Q: What does PBE0-D3(BJ) give for the gas-phase reaction SiCl3(NEtMe) → SiCl3 + NEtMe?
A: The R(Si-N_LG) in the reactant, LG = leaving group is 1.684 angstrom, the total bond order to the leaving ligand (Wiberg-Mayer analysis) is 0.89, the relaxed bond force constant k_relaxed for the bond that dissociates is 468 N/m, the net Bader charge on the leaving group in the reactant is -0.73 e and the electronic dissociation energy with fragments kept at their geometries in the reactant is 410 kJ/mol.

Q: What does PBE0-D3(BJ) give for the gas-phase reaction SiH3(NC4H8) → SiH3 + NC4H8 (NC4H8: pyrrolidino)?
A: The R(Si-N_LG) in the reactant, LG = leaving group is 1.714 angstrom, the total bond order to the leaving ligand (Wiberg-Mayer analysis) is 0.89, the relaxed bond force constant k_relaxed for the bond that dissociates is 408 N/m, the net Bader charge on the leaving group in the reactant is -0.77 e and the electronic dissociation energy with fragments kept at their geometries in the reactant is 383 kJ/mol.

Q: What does PBE0-D3(BJ) give for the gas-phase reaction SiH3(NH2) → SiH3 + NH2?
A: The R(Si-N_LG) in the reactant, LG = leaving group is 1.721 angstrom, the total bond order to the leaving ligand (Wiberg-Mayer analysis) is 0.92, the relaxed bond force constant k_relaxed for the bond that dissociates is 386 N/m, the net Bader charge on the leaving group in the reactant is -0.78 e and the electronic dissociation energy with fragments kept at their geometries in the reactant is 435 kJ/mol.

Task: estimate the PBE0-D3(BJ) result for the gas-phase reaction Si(NMe2)3(NEtMe) → Si(NMe2)3 + NEtMe.
Answer: R(Si-N_LG) in the reactant, LG = leaving group 1.720 angstrom, total bond order to the leaving ligand (Wiberg-Mayer analysis) 0.81, relaxed bond force constant k_relaxed for the bond that dissociates 414 N/m, net Bader charge on the leaving group in the reactant -0.79 e and electronic dissociation energy with fragments kept at their geometries in the reactant 421 kJ/mol